DFT results

DFT-r2SCAN run on Ga₃Au (Pm-3n, No. 223), under 10 GPa pressure finished: volume = 15.9 Å³ per atom